Simulation summary

[LAK on r²SCAN geometries] low-density amorphous InGaZnO₄ (5.53 g/cm³), O atom (bonded to 1 In and 3 Zn; 2.81 Å from the defect) at interstitial H (charge -1; as a hydroxyl; nearest metals Zn at 2.3 Å, Zn at 2.4 Å, Ga at 3.0 Å, In at 3.0 Å and Zn at 3.0 Å) (remark: such values missed their lab check; a learned potential made the glass; metals trap two of the electrons, and in HSE06 such forms are almost never as stable as charge +1; includes a lasting rearrangement of the glass; the sign means little, as η is near 1): ¹⁷O quadrupole coupling C_Q (eQV_zz/h) = 3.26 MHz